First-principles data

At the r2SCAN+SOC level, the InTi2Hf3 (010) surface (Cmmm, no. 65) (13.2 Å film) (remark: doubtful: it includes the strain energy of another functional's geometry) shows a surface energy γ of 2.2 J/m^2.
According to HSE06 hybrid DFT, the CuCo4Sc5 (110) surface (P4/mmm, no. 123) (8.7 Å film) (remark: doubtful: it includes the strain energy of another functional's geometry) has a surface energy γ of 1.9 J/m^2.
According to PET-OMAD-S (machine-learned potential), the Bi4S3Se3 (010) surface (Pmc21, no. 26) (11.5 Å film) has a surface energy γ of 0.3 J/m^2.
At the DFT (PBEsol) level, the (11-20) surface of CuTiGe (P63mc) (4.1 Å film) shows a surface energy γ of 1.7 J/m^2.
At the HSE12s level, the Ga2La5 (100) surface (Ibam, no. 72) (7.9 Å film) (remark: doubtful: it includes the strain energy of another functional's geometry) shows a surface energy γ of 1.0 J/m^2.
According to BEEF-vdW, the In5Au3Sb (010) surface (Imm2, no. 44) (7.0 Å film) has a surface energy γ of 0.4 J/m^2.
At the r2SCAN+SOC level, the AgPd5Ca6 (010) surface (Cmmm, no. 65) (22.3 Å film) (remark: doubtful: it includes the strain energy of another functional's geometry) shows a surface energy γ of 0.8 J/m^2.
At the SevenNet-0 (machine-learned potential) level, the BiSn2SbSe5 (010) surface (Cm, no. 8) (11.7 Å film) shows a surface energy γ of 0.0 J/m^2.
According to HSE06 hybrid DFT, the (100) surface of RbAuS2 (Cmcm) (8.5 Å film) has a surface energy γ of 0.2 J/m^2.
According to BEEF-vdW, the (10-10) surface of Ca3ZnAl3Ge2 (P-62m) (6.0 Å film) (remark: doubtful: it includes the strain energy of another functional's geometry) has a surface energy γ of 1.0 J/m^2.
According to r2SCAN meta-GGA, the (001) surface of PdAgF4 (P21/c) (5.6 Å film) has a surface energy γ of 0.4 J/m^2.
According to PET-OMAD-S (machine-learned potential), the AlAu4 (010) surface (Cmmm, no. 65) (14.6 Å film) has a surface energy γ of 1.0 J/m^2.
At the DFT-LDA level, the PdYBC (100) surface (P4/nmm, no. 129) (11.1 Å film) (remark: doubtful: it includes the strain energy of another functional's geometry) shows a surface energy γ of 2.1 J/m^2.
At the vdW-DF-cx level, the AlZn2AgSe4 (100) surface (I-42m, no. 121) (14.4 Å film) (remark: doubtful: it includes the strain energy of another functional's geometry) shows a surface energy γ of 0.8 J/m^2.
At the PET-OMat-S (machine-learned potential) level, the CuMn4S8 (001) surface (F-43m, no. 216) (13.8 Å film) (remark: not the ground state) shows a surface energy γ of 0.4 J/m^2.
At the TPSS level, the WGeAs (110) surface (C2/m, no. 12) (12.1 Å film) (remark: doubtful: it includes the strain energy of another functional's geometry) shows a surface energy γ of 1.6 J/m^2.